DFT results

Task: estimate the r²SCAN result for an In atom (bonded to 6 O; 3.14 Å from the defect) at an O vacancy holding two H (charge +2; as one H on metal and a hydroxyl; the missing O was bonded to 1 Ga and 3 Zn; nearest metals Ga at 1.7 Å, Zn at 2.1 Å, Zn at 2.2 Å, Zn at 2.7 Å and Ga at 3.0 Å) in non-crystalline In–Ga–Zn oxide with [In]:[Ga]:[Zn] = 1:3:2 (remark: not checked against measurements; a learned potential made the glass; includes a lasting rearrangement of the glass; without the cell's charged background, about 0.2 eV higher per unit of positive charge; with the core hole its sign may differ).
Answer: initial-state In 1s core-level binding energy shift relative to the In average in the defect-free film 0.28 eV and In 1s BE shift (initial state only, same atom, defective minus pristine) 0.20 eV

Task: estimate the r²SCAN+rVV10 result for the polar Pca2₁ phase of HfO$_2$ with 3.12 cat.% Ba and compensating vacancies on 1.56% of O sites ((111) film at 0% biaxial strain, one quasi-random Hf31BaO63 cell).
Answer: mean Ba charge state from Bader partitioning, positive for electron loss 1.52 e, mean Hf charge state from Bader partitioning, positive for electron loss 2.73 e and mean O charge state from Bader partitioning, positive for electron loss -1.36 e